Simulation summary

* F6 K1 Mn1 Rb1 in F-43m: GGA-PBEsol ΔE_f -2.72 eV atom⁻¹
* Al1 C3 Hf4 in P63/mmc: GGA-PBEsol ΔE_f -0.89 eV atom⁻¹
* Bi1 La3 Sb3 Y1 in Immm: GGA-PBEsol ΔE_f -1.17 eV atom⁻¹
* ordered Zn0.2Cd0.2Hg0.6S0.2Te0.8 in Cm: PET-OMat-S (machine-learned potential) ΔE_f -0.27 eV atom⁻¹
* C1 Ge3 Si2 in P3m1: r²SCAN+rVV10 (remark: doubtful: it includes the strain energy of another functional's geometry) ΔE_f 0.39 eV atom⁻¹
* Sc6 Se5 Si1 in C2/m: SevenNet-l3i5 (machine-learned potential) ΔE_f -1.55 eV atom⁻¹
* Ti3Si2 in P4/mbm: rSCAN (remark: doubtful: it includes the strain energy of another functional's geometry) ΔE_f -0.81 eV atom⁻¹
* Ga2 Pt2 Zn1 in P-3m1: r²SCAN+SOC ΔE_f -0.60 eV atom⁻¹
* ordered HfTe0.75Se0.25 in C2: r²SCAN ΔE_f -0.85 eV atom⁻¹
* Mo1 Nb1 W3 in Fmm2: MACE-MPA-0 (machine-learned potential) ΔE_f -0.05 eV atom⁻¹
* Br2 O4 Pb2 Sn1 Te1 in Amm2: r²SCAN ΔE_f -1.28 eV atom⁻¹
* K2Na2ZnCd3Bi2Sb2 in Cm: LDA (remark: doubtful: it includes the strain energy of another functional's geometry) ΔE_f -0.27 eV atom⁻¹
* Sr2Pd2Bi3 in C2/m: HSE (remark: doubtful: it includes the strain energy of another functional's geometry) ΔE_f -0.71 eV atom⁻¹
* C1 S2 Sc4 Se1 in I4/mmm: r²SCAN ΔE_f -1.74 eV atom⁻¹
* CaPd2Sn in Pmmn: GGA-PBEsol ΔE_f -0.73 eV atom⁻¹
* Hf2Te3 in R-3: HSE (remark: doubtful: it includes the strain energy of another functional's geometry) ΔE_f -0.91 eV atom⁻¹
* caesium selenite (Cs2SeO3) in P-3m1: r²SCAN+D3(BJ) (remark: doubtful: it includes the strain energy of another functional's geometry) ΔE_f -1.65 eV atom⁻¹
* Pt1 Si1 Zr4 in P4/mcc: WC (remark: doubtful: it includes the strain energy of another functional's geometry) ΔE_f -0.78 eV atom⁻¹
* Al4 Pt2 Rh1 in R-3m: HSE (remark: doubtful: it includes the strain energy of another functional's geometry) ΔE_f -1.23 eV atom⁻¹
* K2 Li2 S4 Th1 in C2/m: GGA-PBEsol ΔE_f -1.60 eV atom⁻¹
* Pt3 Si1 in C2/m: r²SCAN ΔE_f -0.53 eV atom⁻¹ [observed: Pt3 Si1 (phase not stated): formation enthalpy -210.9 kJ/mol]
* P1 S2 Zr2 in R-3m, 2D form, 1 monolayer: r²SCAN+D3(BJ) ΔE_f -1.68 eV atom⁻¹
* La1 Mg2 Pd2 in I4/mmm: GGA-PBEsol ΔE_f -0.61 eV atom⁻¹
* Ni2 Si4 Ti3 in C2/m: MACE-MPA-0 (machine-learned potential) ΔE_f -0.71 eV atom⁻¹
* Pd1 Pt3 V2 in Cmmm: BEEF-vdW (remark: doubtful: it includes the strain energy of another functional's geometry) ΔE_f -0.35 eV atom⁻¹
* Al4 C4 Ta7 Zr1 in Cm: r²SCAN ΔE_f -0.64 eV atom⁻¹
* La3Pt4Ga4 in Immm: optB88-vdW (remark: doubtful: it includes the strain energy of another functional's geometry) ΔE_f -0.94 eV atom⁻¹
* Ca2 Ir1 O6 Ru1 in C2/m: rMS-RPBEl (remark: doubtful: it includes the strain energy of another functional's geometry) ΔE_f -1.54 eV atom⁻¹
* Fe1 Mn1 Ni2 in C2: r²SCAN (remark: doubtful) ΔE_f -0.06 eV atom⁻¹
* Sc8Fe2InGa5 in I4/mmm: GGA-PBEsol ΔE_f -0.52 eV atom⁻¹
* Ga3 In3 Se4 Te2 in Cm, 2D form, 1 monolayer: rev-vdW-DF2 ΔE_f -0.37 eV atom⁻¹
* La1 N6 Y5 in C2/m: GGA-PBEsol ΔE_f -1.74 eV atom⁻¹